reaction MoO2Cl2* + Si* → MoO2Cl* + SiCl* on Mo(110) precovered with 16.9 Si per nm², lateral cell area: 1.12 nm² by harmonic transition-state theory on rev-vdW-DF2 (remark: this method missed its lab check on clean surfaces' barriers; the surface itself rearranges; the layer rearranges into a higher form than its reference, and a lower one may exist; a ligand has nearly left the adsorbed molecule) -> log10 of the forward rate coefficient in s⁻¹ per surface site at 200 °C, for unit coverages of the reactants 5.2, log10 of the forward rate coefficient in s⁻¹ per surface site at 300 °C, for unit coverages of the reactants 6.4, log10 of the forward rate coefficient in s⁻¹ per surface site at 400 °C, for unit coverages of the reactants 7.3
Cp(ads) → cyclo[CCHCHCHCH](ads) + H(ads) on the Si-terminated (10-12) surface of NbSi2 by harmonic transition-state theory on r2SCAN+rVV10//rev-vdW-DF2 (remark: the same calculation in rev-vdW-DF2 missed its lab check on barriers) -> log10 of the forward rate constant in s⁻¹ at 200 °C 4.1, log10 of the forward rate constant in s⁻¹ at 300 °C 5.7, log10 of the forward rate constant in s⁻¹ at 400 °C 6.9
reaction Al(CH3CH(CH2)CH3)3Br* + TiBr3* → Al(CH3CH(CH2)CH3)2Br* + Ti(CH3CH(CH2)CH3)Br3* on Al-terminated γ-TiAl(110) by harmonic transition-state theory on rev-vdW-DF2 (remark: this method missed its lab check on barriers) -> log10 of the forward rate coefficient in s⁻¹ per surface site at 200 °C, for unit coverages of the reactants 4.0, log10 of the forward rate coefficient in s⁻¹ per surface site at 300 °C, for unit coverages of the reactants 5.4, log10 of the forward rate coefficient in s⁻¹ per surface site at 400 °C, for unit coverages of the reactants 6.4, 300 °C reverse rate constant per site at unit coverages, log10(k/s⁻¹) 2.2
decomposition of adsorbed CO2 to adsorbed CO and adsorbed O on the nitrogen-terminated (10-11) face of ε-TaN by harmonic transition-state theory on r2SCAN+rVV10//rev-vdW-DF2 (remark: the same calculation in rev-vdW-DF2 missed its lab check on barriers) -> log10 of the forward rate constant in s⁻¹ at 200 °C 11.7, log10 of the forward rate constant in s⁻¹ at 300 °C 12.0, log10 of the forward rate constant in s⁻¹ at 400 °C 12.2, 300 °C reverse rate constant per site at unit coverages, log10(k/s⁻¹) 3.6, log10 of the reactive sticking coefficient at 300 °C 0.0
reaction AlH2(Cp)* → AlH2* + (Cp)* on Al-terminated RuAl(100) by harmonic transition-state theory on optB88-vdW//rev-vdW-DF2 (remark: the same calculation in rev-vdW-DF2 missed its lab check on barriers) -> log10 of the forward rate constant in s⁻¹ at 200 °C 5.4, log10 of the forward rate constant in s⁻¹ at 300 °C 6.7, log10 of the forward rate constant in s⁻¹ at 400 °C 7.6, 300 °C reverse rate constant per site at unit coverages, log10(k/s⁻¹) 7.2, log10 of the reactive sticking coefficient at 300 °C 0.0
elementary step MoO2I2* + * → MoOI2* + O* on Mo3Si(110) with Si termination by harmonic transition-state theory on optB88-vdW//rev-vdW-DF2 (remark: the same calculation in rev-vdW-DF2 missed its lab check on barriers; it probably has a faster way to split) -> log10 of the forward rate constant in s⁻¹ at 200 °C 5.7, log10 of the forward rate constant in s⁻¹ at 300 °C 7.0, log10 of the forward rate constant in s⁻¹ at 400 °C 8.0, 300 °C reverse rate constant per site at unit coverages, log10(k/s⁻¹) 7.0, log10 of the reactive sticking coefficient at 300 °C 0.0
*Al(CH3)3Cl + *Rh(PF3)2 → *Rh(CH3)(PF3)2 + *Al(CH3)2Cl on the mixed Al/Rh-terminated RhAl(110) surface by harmonic transition-state theory on rev-vdW-DF2 (remark: this method missed its lab check on barriers; a pose with a barely broken bond is lower; only an estimate, as no saddle converged; further bonds break past the saddle) -> log10 of the forward rate coefficient in s⁻¹ per surface site at 200 °C, for unit coverages of the reactants -1.1, log10 of the forward rate coefficient in s⁻¹ per surface site at 300 °C, for unit coverages of the reactants 1.3, log10 of the forward rate coefficient in s⁻¹ per surface site at 400 °C, for unit coverages of the reactants 3.1
reaction Ni(tmeda)Cl* + AlH(CH3)2Cl* → Ni(tmeda)(CH3)Cl* + AlH(CH3)Cl* on Al/Ni-terminated NiAl(110), tmeda: tetramethylethylenediamine by harmonic transition-state theory on optB88-vdW//rev-vdW-DF2 (remark: the same calculation in rev-vdW-DF2 missed its lab check on barriers; only an estimate, as no saddle converged; further bonds break past the saddle) -> log10 of the forward rate coefficient in s⁻¹ per surface site at 200 °C, for unit coverages of the reactants -2.3, log10 of the forward rate coefficient in s⁻¹ per surface site at 300 °C, for unit coverages of the reactants 0.3, log10 of the forward rate coefficient in s⁻¹ per surface site at 400 °C, for unit coverages of the reactants 2.2
reaction SiH2Cl2* → SiH2Cl* + Cl* on Si-terminated CoSi2(111) precovered with 6.3 CH2CHCH2 per nm², lateral cell area: 1.12 nm² by harmonic transition-state theory on r2SCAN+rVV10//rev-vdW-DF2 (remark: the same calculation in rev-vdW-DF2 missed its lab check on clean surfaces' barriers; the surface itself rearranges; the layer rearranges into a higher form than its reference, and a lower one may exist; the search may have missed a lower arrangement of the layer; only an estimate, as no saddle converged) -> log10 of the forward rate constant in s⁻¹ at 200 °C -68.4, log10 of the forward rate constant in s⁻¹ at 300 °C -54.6, log10 of the forward rate constant in s⁻¹ at 400 °C -44.9, 300 °C reverse rate constant per site at unit coverages, log10(k/s⁻¹) -44.9
elementary step SiHOC(CF3)(CHC(CF3)(O))* → SiH* + hfac* over Rh(211), hfac: hexafluoroacetylacetonate by harmonic transition-state theory on rev-vdW-DF2 (remark: this method missed its lab check on barriers; a lower path, on which other bonds change too, may exist; the saddle is mainly another motion than the bond's breaking) -> log10 of the forward rate constant in s⁻¹ at 200 °C 2.8, log10 of the forward rate constant in s⁻¹ at 300 °C 4.4, log10 of the forward rate constant in s⁻¹ at 400 °C 5.6, 300 °C reverse rate constant per site at unit coverages, log10(k/s⁻¹) 0.2
decomposition of surface-bound CHCHCHCCH to surface-bound CHCCHCHC and hydrogen adatom on Cu(111) by harmonic transition-state theory on rev-vdW-DF2 (remark: this method missed its lab check on barriers) -> log10 of the forward rate constant in s⁻¹ at 200 °C 2.7, log10 of the forward rate constant in s⁻¹ at 300 °C 4.5, log10 of the forward rate constant in s⁻¹ at 400 °C 5.8, 300 °C reverse rate constant per site at unit coverages, log10(k/s⁻¹) 8.1
reaction Al(N(CH3)2)* + H* → Al* + HN(CH3)2* on Al-terminated θ-CuAl2(001) by harmonic transition-state theory on r2SCAN+rVV10//rev-vdW-DF2 (remark: the same calculation in rev-vdW-DF2 missed its lab check on barriers; the saddle is only one stage's, and another may be higher; DFT didn't follow the whole path) -> log10 of the forward rate coefficient in s⁻¹ per surface site at 200 °C, for unit coverages of the reactants 0.5, log10 of the forward rate coefficient in s⁻¹ per surface site at 300 °C, for unit coverages of the reactants 2.9, log10 of the forward rate coefficient in s⁻¹ per surface site at 400 °C, for unit coverages of the reactants 4.6, 300 °C reverse rate constant per site at unit coverages, log10(k/s⁻¹) 2.2
reaction cyclo[CH2CH2CHCHCH]* → CpH* + H* on Si/Ti-terminated C54-TiSi2(131) (axes a < b < c) by harmonic transition-state theory on optB88-vdW//rev-vdW-DF2 (remark: the same calculation in rev-vdW-DF2 missed its lab check on barriers) -> log10 of the forward rate constant in s⁻¹ at 200 °C 8.9, log10 of the forward rate constant in s⁻¹ at 300 °C 9.6, log10 of the forward rate constant in s⁻¹ at 400 °C 10.2, 300 °C reverse rate constant per site at unit coverages, log10(k/s⁻¹) 9.7
reaction H2* + F* → HF* + H* on Al-terminated Al3Ta(110) by harmonic transition-state theory on r2SCAN+rVV10//rev-vdW-DF2 (remark: the same calculation in rev-vdW-DF2 missed its lab check on barriers) -> log10 of the forward rate coefficient in s⁻¹ per surface site at 200 °C, for unit coverages of the reactants -6.3, log10 of the forward rate coefficient in s⁻¹ per surface site at 300 °C, for unit coverages of the reactants -3.4, log10 of the forward rate coefficient in s⁻¹ per surface site at 400 °C, for unit coverages of the reactants -1.4, 300 °C reverse rate constant per site at unit coverages, log10(k/s⁻¹) 11.9
reaction W(Cp)* → W(cyclo[CCHCHCHCH])* + H* on W(110) by harmonic transition-state theory on RPBE//rev-vdW-DF2 -> log10 of the forward rate constant in s⁻¹ at 200 °C 4.0, log10 of the forward rate constant in s⁻¹ at 300 °C 5.5, log10 of the forward rate constant in s⁻¹ at 400 °C 6.5, 300 °C reverse rate constant per site at unit coverages, log10(k/s⁻¹) 7.5
decomposition of surface-bound CH2F2 to surface-bound CHF2 and hydrogen adatom on Ir(211) by harmonic transition-state theory on RPBE//rev-vdW-DF2 (remark: the reactant is unbound in this method, so this means little) -> log10 of the forward rate constant in s⁻¹ at 200 °C 8.0, log10 of the forward rate constant in s⁻¹ at 300 °C 8.7, log10 of the forward rate constant in s⁻¹ at 400 °C 9.1
elementary step CO2* → CO* + O* at the Al/Sc-terminated (111) surface of Al3Sc by harmonic transition-state theory on RPBE//rev-vdW-DF2 -> log10 of the forward rate constant in s⁻¹ at 200 °C 13.0, log10 of the forward rate constant in s⁻¹ at 300 °C 13.1, log10 of the forward rate constant in s⁻¹ at 400 °C 13.1, 300 °C reverse rate constant per site at unit coverages, log10(k/s⁻¹) -3.1, log10 of the reactive sticking coefficient at 300 °C -2.2
the reaction SiF2CH3* → SiFCH3* + F* on Ru(0001) by harmonic transition-state theory on rev-vdW-DF2 (remark: this method missed its lab check on barriers) -> log10 of the forward rate constant in s⁻¹ at 200 °C 2.6, log10 of the forward rate constant in s⁻¹ at 300 °C 4.5, log10 of the forward rate constant in s⁻¹ at 400 °C 5.8, 300 °C reverse rate constant per site at unit coverages, log10(k/s⁻¹) 9.8
reaction cyclo[CH2CH2CHCHCH]* → CpH* + H* on Si-terminated tetragonal MoSi2(112) by harmonic transition-state theory on rev-vdW-DF2 (remark: this method missed its lab check on barriers; the surface itself rearranges) -> log10 of the forward rate constant in s⁻¹ at 200 °C 5.4, log10 of the forward rate constant in s⁻¹ at 300 °C 7.0, log10 of the forward rate constant in s⁻¹ at 400 °C 8.1
surface reaction NiF(ads) → Ni(ads) + F(ads) on Ni/Si-terminated NiSi(111) by harmonic transition-state theory on optB88-vdW//rev-vdW-DF2 (remark: the same calculation in rev-vdW-DF2 missed its lab check on barriers; a bond is so stretched that an adsorbate may be little more than its pieces; no saddle was found on the path) -> log10 of the forward rate constant in s⁻¹ at 200 °C 13.0, log10 of the forward rate constant in s⁻¹ at 300 °C 13.1, log10 of the forward rate constant in s⁻¹ at 400 °C 13.1
surface reaction CCHCHCHCC_ads → CHCHCHC_ads + C2_ads on Al3Ti(110), Al termination by harmonic transition-state theory on rev-vdW-DF2 (remark: this method missed its lab check on barriers; the barrier may be too low, as DFT didn't follow the whole path) -> log10 of the forward rate constant in s⁻¹ at 200 °C 3.0, log10 of the forward rate constant in s⁻¹ at 300 °C 4.8, log10 of the forward rate constant in s⁻¹ at 400 °C 6.1, 300 °C reverse rate constant per site at unit coverages, log10(k/s⁻¹) 3.9
CpAl(N(CH3)2)(ads) → Al(N(CH3)2)(ads) + Cp(ads) on the Al/Co-terminated (110) surface of CoAl by harmonic transition-state theory on optB88-vdW//rev-vdW-DF2 (remark: the same calculation in rev-vdW-DF2 missed its lab check on barriers) -> log10 of the forward rate constant in s⁻¹ at 200 °C 9.8, log10 of the forward rate constant in s⁻¹ at 300 °C 10.5, log10 of the forward rate constant in s⁻¹ at 400 °C 11.0, 300 °C reverse rate constant per site at unit coverages, log10(k/s⁻¹) 10.3
reaction CpH* → (Cp)* + H* on Ru/Si-terminated CsCl-type RuSi(110) by harmonic transition-state theory on RPBE//rev-vdW-DF2 -> log10 of the forward rate constant in s⁻¹ at 200 °C 4.6, log10 of the forward rate constant in s⁻¹ at 300 °C 6.2, log10 of the forward rate constant in s⁻¹ at 400 °C 7.4, 300 °C reverse rate constant per site at unit coverages, log10(k/s⁻¹) 8.2, log10 of the reactive sticking coefficient at 300 °C -11.6
dissociation of adsorbed C2H5 into CH3CH* and H* on Si-terminated t-WSi2(112) (tetragonal) by harmonic transition-state theory on rev-vdW-DF2 (remark: this method missed its lab check on barriers; the barrier may be too low, as DFT didn't follow the whole path) -> log10 of the forward rate constant in s⁻¹ at 200 °C -2.5, log10 of the forward rate constant in s⁻¹ at 300 °C 0.1, log10 of the forward rate constant in s⁻¹ at 400 °C 2.0
decomposition of surface-bound CO2 to surface-bound CO and oxygen adatom on Co(0001) by harmonic transition-state theory on rev-vdW-DF2 (remark: this method missed its lab check on barriers) -> log10 of the forward rate constant in s⁻¹ at 200 °C 9.3, log10 of the forward rate constant in s⁻¹ at 300 °C 9.6, log10 of the forward rate constant in s⁻¹ at 400 °C 9.8, 300 °C reverse rate constant per site at unit coverages, log10(k/s⁻¹) 0.5, log10 of the reactive sticking coefficient at 300 °C -3.0
elementary step Ti(NH3)F* → Ti(NH2)F* + H* at the N/Ti-terminated (100) surface of TiN by harmonic transition-state theory on RPBE//rev-vdW-DF2 -> log10 of the forward rate constant in s⁻¹ at 200 °C 7.4, log10 of the forward rate constant in s⁻¹ at 300 °C 8.2, log10 of the forward rate constant in s⁻¹ at 400 °C 8.8, 300 °C reverse rate constant per site at unit coverages, log10(k/s⁻¹) 1.6
reaction Ni(acac)* → Ni* + acac* on Si-terminated NiSi2(111), acac: acetylacetonate by harmonic transition-state theory on RPBE//rev-vdW-DF2 (remark: the barrier may be far too high, as the path may not begin at the reactant's lowest pose; an earlier saddle may be higher) -> log10 of the forward rate constant in s⁻¹ at 200 °C 10.3, log10 of the forward rate constant in s⁻¹ at 300 °C 11.0, log10 of the forward rate constant in s⁻¹ at 400 °C 11.5, 300 °C reverse rate constant per site at unit coverages, log10(k/s⁻¹) 9.7
the reaction SiBrCl3* → SiBrCl2* + Cl* on Si-terminated TiSi(210) (axes b < c < a) by harmonic transition-state theory on optB88-vdW//rev-vdW-DF2 (remark: the same calculation in rev-vdW-DF2 missed its lab check on barriers) -> log10 of the forward rate constant in s⁻¹ at 200 °C 8.2, log10 of the forward rate constant in s⁻¹ at 300 °C 8.9, log10 of the forward rate constant in s⁻¹ at 400 °C 9.4, 300 °C reverse rate constant per site at unit coverages, log10(k/s⁻¹) -7.0, log10 of the reactive sticking coefficient at 300 °C -1.4
the reaction AlH(CH2CHCH2)* → AlH* + CH2CHCH2* on Al/Ir-terminated IrAl(110) by harmonic transition-state theory on RPBE//rev-vdW-DF2 -> log10 of the forward rate constant in s⁻¹ at 200 °C 6.7, log10 of the forward rate constant in s⁻¹ at 300 °C 7.8, log10 of the forward rate constant in s⁻¹ at 400 °C 8.5, 300 °C reverse rate constant per site at unit coverages, log10(k/s⁻¹) 5.1